Calculated properties

* alpha-Al2O3 (R-3c), interstitial Al, charge +2, spin 1/2, about C3 symmetry, nucleus: Al with 6 O at 1.91 to 1.99 Å and 1 Al at 2.25 Å, part of the defect, 2.25 Å from the atom with the most spin: r2SCAN on HSE06 geometries (remark: this charge is never the stable one) ²⁷Al quadrupolar coupling constant -12.8 MHz, spin-up minus spin-down electron count in the atom's Voronoi cell 0.201 electrons
* wurtzite AlN (P63mc), vacancy of Al next to a vacancy of N, charge +3, spin 3/2, about Cs symmetry, nucleus: Al with 4 N at 1.87 to 1.90 Å, 1.9 Å from the atom with the most spin, mean of 2 alike: DD-PBE0 on HSE06 geometries (remark: a state with opposed spins is lower; the ground state is unsure) ²⁷Al quadrupolar coupling constant 4.17 MHz, spin-up minus spin-down electron count in the atom's Voronoi cell 0.003 electrons